## NaLiMgZrSe4 (space group P2/m), -1% uniaxial strain along [100]
r²SCAN results
mean electron mass: 0.49 m_e

## AgCuHgGeSe4 (space group Ama2)
N12 results
remark: doubtful: it includes the strain energy of another functional's geometry
energy of formation: -0.12 eV/atom

## coesite (silicon(IV) oxide)
r²SCAN results
mean electron mass: 0.47 m_e
measured: SiO2 (amorphous): electron mass = 0.5 m_e (film, tunnelling effective mass, thermally grown thin oxide, Fowler-Nordheim tunnelling)

## AlCu7 (space group No. 139)
PBEsol results
volume: 11.8 Å³/atom

## CuRuCaSi2 (space group No. 22), I-4m2 order
HSE06 results
calculated band gap: 0.00 eV

## IrCo2Ni2 (space group C2/m)
r²SCAN results
density of states within about 0.2 eV of the Fermi level: 0.983 states/eV per atom
spin polarisation near the Fermi level: -53.22 %
largest spin moment on one atom: 1.964 μB

## Sr2AlNbO6 (strontium aluminum niobate) (space group No. 225), +3.6% uniaxial strain along [111]
HSE06 results
calculated smallest direct gap: 4.451 eV
energy relative to the unstrained cell: 14.18 meV/atom
uniaxial stress, positive in tension: 10.63 GPa

## Zn4PbS5 (space group No. 139)
PBEsol results
volume: 18.1 Å³/atom

## LuKTe2 (space group No. 166), on the lattice of KGdTe2
PBEsol results
elastic constant C33: 41.31 GPa
elastic constant C44: 17.01 GPa
Poisson's ratio (Hill average): 0.218
longitudinal speed of sound in a polycrystal: 2.927 km/s
transverse speed of sound in a polycrystal: 1.758 km/s
elastic Debye temperature: 177.2 K

## Mn2Co2Al7 (space group C2/m), +2% biaxial strain in the (001) plane, other dimensions held
MACE-MPA-0 (machine-learned potential) results
energy relative to the unstrained cell: 8.712 meV/atom
mean in-plane stress, positive in tension: 4.909 GPa

## Y4SeO2 (space group No. 166), +1% biaxial strain in the (11-20) plane
PET-OMat-S (machine-learned potential) results
energy relative to the unstrained cell: 2.013 meV/atom
mean in-plane stress, positive in tension: 1.558 GPa

## Ga3Al3Ag8 (space group No. 6), Pm order with 29% unlike pairs
BLYP results
density of states within about 0.4 eV of the Fermi level: 0.290 states/eV per atom

## WGa3Sc3O12 (space group No. 146), on the lattice of Sc3In3WO12
LDA results
calculated smallest direct gap: 3.096 eV

## Al2YLaO6 (space group No. 51), Pmma order with 67% unlike pairs
r²SCAN results
volume: 10.5 Å³/atom

## Nb2TaSiGe5 (space group C2), -1.2% biaxial strain in the (001) plane
r²SCAN results
remark: doubtful
density of states within about 0.2 eV of the Fermi level: 0.362 states/eV per atom

## Al6Cr6Mn (space group No. 71)
LDA results
calculated band gap: 0.00 eV

## VNb2Ta2N5 (space group No. 187), +3% biaxial strain in the (0001) plane, other dimensions held
PBEsol results
density of states within about 0.2 eV of the Fermi level: 0.133 states/eV per atom
energy relative to the unstrained cell: 44.33 meV/atom
mean in-plane stress, positive in tension: 21.84 GPa

## In2GaBNP3 (space group P1)
PBEsol results
remark: doubtful: the gap is so narrow that the bands may be inverted
hole mass (harmonic mean over directions): 0.214 m_e

## CoTa (space group No. 221)
r2SCAN+SOC results
remark: not the ground state
net moment: 0.92 μB/atom

## GaAl4P4Bi (space group No. 160)
GFN1-xTB (tight binding) results
volume: 24.3 Å³/atom

## Ag2HgSiSeTe3 (space group Cm)
MACE-MPA-0+D3(BJ) (machine-learned potential) results
remark: without LO-TO splitting
top optical phonon: 351 cm-1

## C (carbon) (space group No. 12), -1% uniaxial strain along [100]
PBEsol results
hole mass (harmonic mean over directions): 0.521 m_e
energy relative to the unstrained cell: 2.271 meV/atom
uniaxial stress, positive in tension: -11.77 GPa
measured: C (diamond, Fd-3m): hole mass = 1.1 m_e (single crystal, effective mass from Hall data, natural p-type, Hall measurements)

## ZrNbSTe3 (space group No. 156)
r2SCAN+rVV10 results
volume: 26.7 Å³/atom

## MgCdS2 (space group No. 122)
PET-MAD-S 1.6 (machine-learned potential) results
volume: 23.9 Å³/atom